Calculations on Y2Hf2GeSi (P4mm) (on the lattice of Y2Ti2GeSi) with PBEsol yield an intrinsic resistivity at 300 K of 54 uOhm cm.

With PBEsol, we obtain for CaYRh2 (P4/mmm) an intrinsic resistivity at 300 K of 4 uOhm cm.

Calculations on TiTaAl6 (P4/mmm) with PBEsol yield an intrinsic resistivity at 300 K of 16 uOhm cm.

Calculations on Ba2ZrTaO6 (Fm-3m) (at the lattice parameters of Ba2TiTaO6) with r2SCAN yield an intrinsic resistivity at 300 K of 12 uOhm cm.